Simulation summary

[r2SCAN ΔSCF on r2SCAN+rVV10 geometries] α-cristobalite SiO2(101) with 4.9 single silanols per nm², C atom (in C8H21HfO4; bonded to 3 H and C; C-C 1.51 Å; one of 2 alike) of reacted Hf(OEt)4 (turned into C8H21HfO4 (with H from the slab, on O)), coverage 0.61 per nm² (remark: its lab check passed, but had no case like this; other products may be lower): C 1s core-level binding energy (CLBE, from the surface's pre-adsorption vacuum level, aligned to one measured peak) = 290.41 eV